Computed values

According to HSE06, a F interstitial defect adjacent to N on a lattice site in diamond-cubic germanium in Fd3̄m (experimental cell, Q = 0, pseudo-Cs symmetry (strictly C1)) (remark: the structure may be metastable in r2SCAN) has a N–Ge separation averaged over 3 neighbours of the defect's nitrogen atom (64-site supercell, single-k-point sampling) of 1.935 Å and a F–Ge bond length at the defect (64-site supercell, single k-point) of 1.781 Å.